Simulation summary

- amorphous InZnO_x (In/Zn = 1/1), O atom (bonded to 2 In and 1 Zn; 3.76 Å from the defect) at interstitial H (charge +1; as a hydroxyl; nearest metals In at 2.3 Å, Zn at 2.5 Å, In at 2.6 Å, In at 2.6 Å and In at 2.9 Å): DFT (r2SCAN) (remark: such values missed their lab check; a learned potential made the glass; the sign means little, as η is near 1) ¹⁷O quadrupolar coupling constant C_Q -3.82 MHz, electric-field-gradient (EFG) asymmetry η 1
- NiAl in #221, randomly distributed O interstitials, c = 6.1/100 per lattice site, no phonons, direction-averaged: LDA + Kubo-Greenwood on PBEsol geometries (remark: not checked against measurements; not fully relaxed) residual resistivity ρ_0 66.0 micro-ohm cm, ρ_res/c (c = defect concentration) 11 μΩ cm per % of sites
- atomic H adsorbed on amorphous SiO2 with 4.1 F per nm², surface coverage 0.69 /nm²: HSE06-D3//r2SCAN+rVV10 (remark: not checked against measurements; distant slab atoms move, so it may depend on the cell's size; one small patch, and a learned potential made the glass; the surface is metastable, as it has a lower form; a bond of the surface opens) adsorption energy E_ads (negative = exothermic) -0.32 eV, adsorption energy relative to ½ H2 1.94 eV
- aqueous oxidation of the Ge-Ge bond of GeH2(GeH3)-GeH3 (a cluster model of germanium) by H2O2 with F⁻, 3 extra explicit H2O, preassociated etchant at 1 mol/L, concerted oxidation: LC-ωPBE-D3(BJ)/SMD//B3LYP-D4 (remark: this method missed its lab check; ωB97M-V's barriers for Ge and SiGe are far above those from measured etch rates) ΔG‡(25 °C, largest rise from reactants or any earlier minimum) 200.1 kJ/mol, log10 of the Eyring rate constant per bond (s⁻¹) at 25 °C and 1 M preassociated etchant -22.3
- c-BN, manganese replacing boron, energetically preferred configuration in each charge state: DFT (r2SCAN) (remark: not checked against measurements) one third of the trace of the isotropic elastic dipole tensor, Tr(P)/3, in the -1 charge state with the Fermi energy at the valence-band edge (positive if the defect expands the lattice) 28.5 eV
- amorphous HfO2 with 6.7 OH per nm², reaction HfCl4 → HfCl3* + Cl* at a full inhibitor layer of butylphosphonic acid (bound by BuPO3H2 + OH* → PC4H10O3* + H2O; 3.3 per nm²), 1.19 nm² cell, gas at 10 Pa: transition-state theory on ωB97M-V//r2SCAN+rVV10 (remark: not checked against measurements; a lower path may exist; from a constrained structure, not a true saddle; one patch of a glass that a learned potential made; the top may be a constrained point on the way into the layer; with estimated vibrations) log k (base 10, k in s⁻¹) for the surface reaction from the adsorbed state at 250 °C 0.9
- am-In2O3, O atom (neighbours In at 2.07 Å (which has 5 O), In at 2.08 Å (6 O), In at 2.10 Å (5 O); 2.94 Å from the defect) at an O vacancy (charge +2; the missing O was bonded to 3 In; nearest metals In at 2.4 Å, In at 2.6 Å, In at 2.8 Å, In at 3.8 Å and In at 3.9 Å): LAK ΔSCF on r2SCAN geometries (remark: not checked against measurements; a learned potential made the glass; without the cell's charged background, about 0.2 eV higher per unit of positive charge) XPS chemical shift ΔE_b of the O 1s level relative to its mean in the defect-free film 0.05 eV
- low-density amorphous InGaZnO4 (5.24 g/cm³), O atom (bonded to 1 In and 2 Ga at 1.82 to 2.26 Å), sample 6, generated by quenching, no defect introduced: r2SCAN with semicore states (remark: such values missed their lab check; a learned potential made the glass) ¹⁷O quadrupolar coupling constant C_Q 5.68 MHz
- aqueous cleavage of the Ti-N bond of Ti(NH2)3-NHTi(NH2)3 (a cluster model of a nitrogen-rich nitride of Ti) by H3PO4, plus 3 explicit H2O, etchant conc. 1 M, route beginning with attachment of the incoming group to the metal: ωB97M-V/C-PCM//B3LYP-D4 (remark: this method missed its lab check; no saddle was found, so a constrained structure stands in for it; includes the metal's uptake of water; the metal may hold too few waters; forms with a further bridge, which can be much lower, were left out) G(TS2) − G(separated reactants) for the Ti–N bond-breaking step at 25 °C -369.6 kJ/mol
- clean W(110), reaction [CH3S]* + Mo(CO)6 → [CH3S]Mo(CO)5* + CO at a full inhibitor layer of methanethiol (bound by MeSH → CH3S* + ½ H2; 8.1 per nm²), 1.48 nm² supercell: rev-vdW-DF2//r2SCAN+rVV10 (remark: not checked against measurements; a product has no bond to the surface, and might desorb) ΔE, separated reactants → adsorbed products 1.37 eV, reaction energy including product desorption, relative to the separated reactants 1.54 eV
- N_O defect in a-In-Zn-O (In/Zn = 1/3), fourfold oxygen site, bonds before substitution 1.96, 1.96 and 1.99 Å to Zn and 2.18 Å to In, ε_F at the CBM, ½N2 and ½O2 as references: DFT (r2SCAN) (remark: a learned potential made the glass; not checked against measurements, and a related check on crystals missed; one site in one model; may include the glass's own relaxation; in a larger cell the conduction band may take its electrons) formation energy at charge +1 5.38 eV, formation energy at charge -1 4.56 eV
- TaN in #187, fluorine interstitial, 1 bar F2 atmosphere, in the absence of compound formation: DFT (r2SCAN) (remark: not checked against measurements) base-10 logarithm of the solid solubility of fluorine at 100 °C in atoms per matrix atom -17.7, base-10 logarithm of the solid solubility of fluorine at 400 °C in atoms per matrix atom -12.1, base-10 logarithm of the solid solubility of fluorine at 800 °C in atoms per matrix atom -9.5
- layered hexagonal phase of Al0.67Sc0.33N with a boron cation fraction of 8.33%, constrained to stay flat, 0% biaxial strain relative to the wurtzite phase's (0001) plane, one Al28Sc16B4N48 SQS cell: DFT (r2SCAN) (remark: the same calculation in HSE06 missed its lab check) theoretical bandgap (counting any defect levels) 1.97 eV
- an extra Ag atom in amorphous Na2Si2O5, charge +1, mean over cells: HSE06 on r2SCAN geometries (remark: not checked against measurements; a learned potential made the glass) E_m (10 Å, from lowest-energy site) 1.13 eV
- the reaction CNH2* → NH2* + C* on Rh(111): RPBE//rev-vdW-DF2 (remark: not checked against measurements) ΔE_rxn (species adsorbed separately) 0.52 eV
- Si0.5Ge0.5(100)-(2×1), with one H on each dimer atom, etch step (*Ge)2(*SiH)GeH + HCl(g) → (*Ge)2GeHCl + *SiH2 (HCl breaking the Ge-Si dimer bond), 1.22 nm² cell: r2SCAN+rVV10 (remark: one random arrangement of the alloy) length of the Ge–Cl bond formed in the reaction, in the product geometry 2.18 Å, length of the Si–H bond formed in the reaction, in the product geometry 1.48 Å
- HfZrO4 in #7, defect pair of carbon replacing oxygen and silicon replacing hafnium, polar orthorhombic phase, Hf and Zr in alternate (001) planes, charge +4, at a 4-fold site of O, C1 symmetry, local vibrational mode: the highest of 5, an asymmetric O-C-Si stretch: DFT (r2SCAN) (remark: its lab check passed, but had no case like this) harmonic vibrational frequency 1428 cm^-1, harmonic frequency with ¹³C substituted for ¹²C at the defect C atom 1393 cm^-1, harmonic frequency with the defect's ²⁸Si replaced by ³⁰Si 1427 cm^-1, harmonic LVM frequency with one ¹⁶O located 1.28 Å from the defect C replaced by ¹⁸O 1411 cm^-1
- polar Pca2₁ phase of ZrO2 with 6.25 cat.% Nd and compensating vacancies on 1.56% of O sites, film orientation (111), biaxial strain 0%, alloy model: one Zr30Nd2O63 SQS, domain state: single, tensor axes: 1 = long axis, 3 = P direction from the fluorite reference: DFT (PBEsol) (remark: not checked against measurements) elastic constant C11 338 GPa, elastic constant C22 352 GPa, elastic constant C33 347 GPa, elastic constant C23 120 GPa, elastic constant C13 109 GPa, elastic constant C12 137 GPa
- anatase TiO2, zinc replacing titanium, best-case growth conditions for incorporation, μ_Zn = -2.29 eV and μ_Ti = -7.8 eV with the elemental standard states as zero: r2SCAN with HSE06 band edges (remark: not checked against measurements) formation energy at the VBM for charge state +1 2.57 eV, formation energy at the VBM for charge state -2 5.80 eV, defect formation energy at mid-gap 2.17 eV
- Mo substituting for Rh at the Σ5 (310)[001] symmetric tilt grain boundary in RhAl with the CsCl structure, Rh-site substitution, d = 2.1 Å from the GB plane, GB area per solute 0.84 nm²: DFT (r2SCAN) (remark: not checked against measurements) E_seg relative to a substitutional site in bulk RhAl (negative if bound) 0.31 eV
- substrate-free ZrO2 film 5 cation layers thick, cut parallel to the (211) plane of the antipolar Pbca crystal, bare slab, lateral cell dimensions optimized, areas based on the original cut, indices in the 10.1 × 5.3 × 5.1 Å basis: one-shot HSE06 on r2SCAN+rVV10 orbitals and geometries (remark: not checked against measurements) γ_surf (mean of both faces) 1.09 J m⁻², total energy relative to the bulk m-phase (P21/c) 364.2 meV per cation, relative energy of the parent bulk polymorph, referenced to bulk monoclinic P21/c 54.5 meV per cation
- a-Si3N4 slab terminated by NH2 (4.3 nm⁻²) and NH (4.3 nm⁻²), reaction [C5H7O2]* + Mo(C6H6)2 → [C5H7O2]Mo(C6H6)* + C6H6 at a full inhibitor layer of acetylacetone (enol) (bound by Hacac + NH2* → C5H7O2* + NH3; 3.4 per nm²), less one molecule per cell,, at a gas pressure of 10 Pa, in a 1.16 nm² simulation cell: transition-state theory on rev-vdW-DF2//r2SCAN+rVV10 (remark: not checked against measurements; a structure isn't fully relaxed; from a constrained structure, not a true saddle; its edge-sharing tetrahedra may be unusually reactive; one patch of a glass that a learned potential made; the slab has a lower form; with estimated vibrations) log10 of the net rate per site in s⁻¹ at 150 °C, ignoring competing reactions -8.8, log10 of the net rate per site in s⁻¹ at 250 °C, ignoring competing reactions -7.1, log10 of the net rate per site in s⁻¹ at 350 °C, ignoring competing reactions -6.0
- gas-phase dissociation Ru(acac)(cod) → Ru(cod) + acac, acac: acetylacetonato, cod: 1,5-cyclooctadiene: r2SCAN-D4//ωB97X-D3(BJ) (remark: not checked against measurements) D_0 4.32 eV
- two-atom system of uncharged Rb and Y in free space, lowest-energy state found, with respect to the isolated atoms: scalar-relativistic LDA (remark: not checked against measurements) interaction energy ΔE_int at 1.3 Å 64.42 eV, interaction energy ΔE_int at 1.4 Å 44.80 eV, interaction energy ΔE_int at 1.5 Å 31.42 eV, interaction energy ΔE_int at 1.6 Å 22.08 eV, interaction energy ΔE_int at 1.8 Å 10.77 eV, interaction energy ΔE_int at 2 Å 5.108 eV
- antiparallel bilayer of WSi2N4 in AbBcBbA BaAcAaB stacking, stacking listed bottom to top, anions in uppercase: rev-vdW-DF2 with spin-orbit coupling (remark: not checked against measurements) theoretical bandgap 2.00 eV
- amorphous Y2Si2O7, reaction Y-O + H2O → Y-OH + H-O of one molecule with one Y-O bond, at one 2.26 Å bond picked for a low product, with the attacked Y bonded to 8 O, and the leaving O to 1 Si and 2 Y at angles of 98° and 141° to the bond: PBE0-D3(BJ) on r2SCAN+rVV10 geometries (remark: a learned potential made the glass; the attacked bond doesn't fully break; a higher saddle may lie on the way) theoretical E_g (Γ point, TS) 6.81 eV
- Hf0.5Zr0.5O2:Gd (6.25 cat%) in the monoclinic P21/c phase with compensating V_O on 1.56% of sites, epitaxially strained to the (001) plane of the polar phase at +1% biaxial strain, in its own lowest-energy orientation, single Hf15Zr15Gd2O63 SQS: r2SCAN+rVV10 Gd effective coordination number 6.8, mean bond distance of Gd to its bonded neighbours 2.301 Å, Hf effective coordination number 6.6, mean bond distance of Hf to its bonded neighbours 2.130 Å, Zr effective coordination number 6.6, mean bond distance of Zr to its bonded neighbours 2.145 Å
- Ta4N3 in #139, copper interstitial, chemically ordered alloy: RPBE on r2SCAN geometries (remark: not checked against measurements) E_sol(Cu) vs. bulk Cu 3.36 eV
- non-crystalline In–Ga–Zn oxide with [In]:[Ga]:[Zn] = 1:3:2, interstitial H (charge 0; as H on metal; nearest metals Zn at 1.6 Å, Ga at 2.5 Å, Zn at 2.8 Å, Ga at 3.0 Å and In at 3.2 Å): DFT (r2SCAN) (remark: not checked against measurements; a learned potential made the glass; the structure isn't a minimum in HSE06; this form is never the stable one in HSE06) standard deviation of the complete electron paramagnetic resonance line shape from hyperfine coupling to indium, gallium and hydrogen nuclei 14.7 mT, residual In, Ga and H hyperfine-induced ESR width without the dominant nucleus (SD of the full spectrum about its centre) 3.3 mT, spin participation number divided by the number of atoms in the cell (N ≈ 170) 0.040
- (100)-oriented silicon (2×1 surface, 1 NH2 + 1 H on each dimer, all NH2 on one side of the dimer row), etch step (*Si)2(*SiH)Si(NH2) + HF(g) → (*Si)2(*SiH)SiF + NH3(g) (HF replacing NH2), 1.18 nm² surface cell: HSE06-D3(BJ)//r2SCAN+rVV10 with a CCSD(T) cluster correction (remark: r2SCAN+rVV10 missed its lab check on barriers) energy barrier from the adsorbed reactants to the transition state 0.51 eV, ΔE_TS vs. isolated reactants -0.14 eV, activation energy of the reverse reaction starting from the adsorbed products 0.99 eV
- Ni2Ge in #194, cell and coordinates from the r²SCAN meta-GGA: LAK + Boltzmann transport with a constant mean free path (remark: the same calculation in r2SCAN missed its lab check; the lattice has imaginary phonons at 295 K in one or more functionals) effective carrier density derived from the magnitude of the averaged Hall coefficient at 295 K 8.63 ×10²² cm⁻³, Hall mobility at 295 K divided by the mean free path in nm 0.847 cm²/(V s)
- gaseous AlHPh, name: hydrido(phenyl)aluminium: B2GP-PLYP-D3(BJ)//ωB97X-D3(BJ) (remark: not checked against measurements) ionisation energy (vertical) 7.26 eV, ionization energy (adiabatic) 6.40 eV, EA_v 0.70 eV, adiabatic electron affinity 1.11 eV, vertical electron detachment energy of the anion 1.43 eV